First-principles data

- hydrogen-containing amorphous carbon (36 at.% H, cell formula C$_{96}$H$_{54}$), one NH3 molecule, at one cell's bottleneck, centred 1.77 Å from the nearest atom of the undisturbed glass, closest contact H to H 1.65 Å: r2SCAN+rVV10 (remark: the glass is a bond-switching model; for the intact gas, which may also react with the glass) length of the diffusive jump over the energy barrier 4.3 Å, maximum net host-atom displacement Δr$_{max}$ for the jump 0.4 Å, single-jump E$_a$ from the less stable side (coarser settings) 1.08 eV, E$_{TS}$ − E(deeper site) for that single hop at coarser settings 1.10 eV